Calculated properties

Formula, Space group, System, Method, Remark, Result
Y2C electride, -, Fe at infinite dilution, r²SCAN+rVV10, it replaces Y; with a chemical potential of -0.33 eV for the replaced atom, heat of solution from its element 1.82 eV
tetragonal Zr2Cu, I4/mmm, Co at infinite dilution, DFT-r2SCAN, it replaces Cu; with a chemical potential of -0.38 eV for the replaced atom, heat of solution from its element -0.53 eV
W, Pm-3n, dilute Sn solute, DFT-r2SCAN, it replaces W, heat of solution from its element 1.68 eV; change of volume 2.6 Å³ per solute atom; strongest binding with a neighbouring vacancy 0.75 eV
β1-Cu3Al, Fm-3m, Nb at infinite dilution, DFT-r2SCAN, it replaces Cu; with a chemical potential of -0.06 eV for the replaced atom, heat of solution from its element 0.93 eV
Mn3Al10, P63/mmc, dilute La solute, DFT-r2SCAN, it replaces Al; with a chemical potential of -0.1 eV for the replaced atom, heat of solution from its element 1.08 eV
Ti2AlO, P63/mmc, dilute Sn solute, DFT-r2SCAN, it replaces Al; with a chemical potential of -0.72 eV for the replaced atom, heat of solution from its element -0.31 eV
ThCr2Si2-type SrCo2Si2, I4/mmm, dilute Ga solute, DFT-r2SCAN, it replaces Si; with a chemical potential of -1.01 eV for the replaced atom, heat of solution from its element -0.37 eV
β-Sn, I41/amd, dilute Mn solute, DFT-r2SCAN, it replaces Sn, heat of solution from its element 0.54 eV; change of volume -11.0 Å³ per solute atom; solute moment 4.2 μB